DFT results

[vdW-DF-C09] Sc4CN (P2/m), neutral Sc vacancy (next to 1 C and 2 N), 24-atom cell: electronic DOS in a window of about ±0.4 eV centered on the Fermi energy = 0.790 states/eV per atom
[HISS] ordered In₀.₆Al₀.₄As (C2/m): electronic DOS in a window of about ±0.4 eV centered on the Fermi energy = 0.375 states/eV per atom